DFT results

O diffusion along the Σ5(310)[001] symmetric tilt GB in bcc W was studied in r²SCAN (remark: this method missed its lab check), where its Q along [001] (formation + migration) equals 0.91 eV, its Q along [1$\bar{3}$0] (formation + migration) equals 1.48 eV, its change in diffusion activation energy from bulk to boundary (direction of lowest activation energy) equals 0.75 eV and its activation energy in the easiest direction minus the bulk value, plus the segregation energy equals -1.99 eV.

the metathesis reaction HfF$_4$ + SiH(CH$_3$)$_3$ → HfHF$_3$ + SiF(CH$_3$)$_3$ in the gas phase was studied in transition-state theory with Eckart tunneling on PBE0-D3(BJ)//ωB97X-D3(BJ) (remark: not checked against measurements), where its log10 of the bimolecular rate constant in cm³/(molecule·s) at 100 °C (high-pressure limit) equals -25.4, its log10 of the bimolecular rate constant in cm³/(molecule·s) at 200 °C (high-pressure limit) equals -23.1, its log10 of the bimolecular rate constant in cm³/(molecule·s) at 300 °C (high-pressure limit) equals -21.6 and its log10 of the bimolecular rate constant in cm³/(molecule·s) at 400 °C (high-pressure limit) equals -20.5.